DFT results

r²SCAN+rVV10 predicts that a (001)-oriented BeLiAs surface [P4/nmm, tetragonal] has a surface energy σ of 0.49 J m-2.
r²SCAN predicts that InAsTe3 [C2/m, monoclinic] has a mass density of 5.65 g/cm3, an energy relative to competing phases of 36 meV per atom and an energy of cohesion of 2.60 eV/atom.
r²SCAN predicts that dolomite-type BaTiB2O6 has a mass density of 4.18 g/cm3, an energy relative to competing phases of -13 meV per atom and an energy of cohesion of 6.64 eV/atom.
r²SCAN gives MoBi14O24 [P1, triclinic] (remark: without LO-TO splitting) a top zone-centre optical mode of 899 cm^-1.
r²SCAN gives OsPt15Se16 [Fmm2, orthorhombic] a mass density of 10.50 g/cm3, an energy relative to competing phases of 98 meV per atom and an energy of cohesion of 4.47 eV/atom.
r²SCAN gives a (111)-oriented InPdGd surface [Pnma, orthorhombic] a surface energy σ of 1.14 J m-2.
r²SCAN predicts that a neutral O vacancy in Ca2ZrO4 [Pbam] has a net magnetic moment of the vacancy supercell relative to the pristine supercell of 0.00 μB.
r²SCAN, against HSE06's band edges gives Na on Mg's site in MgZn2Se3 [Cc] an E_A − E_V of 0.60 eV and a deepest defect transition level, from the nearer of the VBM and CBM of 0.60 eV.
r²SCAN+rVV10 predicts that a (0001)-oriented ZnKAs surface [P63/mmc, hexagonal] has a surface energy σ of 0.57 J m-2.
r²SCAN+rVV10 gives Sn4RhLi [I4/mcm, tetragonal] a modulus of elasticity in shear of 51 GPa and a Young's modulus of elasticity of 124 GPa.
r²SCAN+rVV10 predicts that the (001) surface of HfGeO4 [I41/a] has an E_vac − E_VBM of 7.91 eV.
PBEsol predicts that a (110)-oriented alpha-AuTi surface has an electron work function of 4.59 eV.
RPBE predicts that a (111)-oriented Ga12AgTb4 surface [Im-3m, cubic] has a ΔE_ads of undissociated N2 at the RPBE level of -0.27 eV.
r²SCAN+rVV10 predicts that a (210)-oriented SrIBr surface [Pnma, orthorhombic] has a surface energy σ of 0.37 J m-2.
r²SCAN+rVV10 predicts that CdC4HO4N3·2H2O [P21/c, monoclinic] has a magnetic moment per atom of 0.00 μB per atom.
HSE06 predicts that SnSr4O6 [Cmce, orthorhombic] has a calculated minimum vertical gap between the valence and conduction bands of 4.73 eV and a bandgap calculated with spin–orbit coupling (SOC) of 4.72 eV.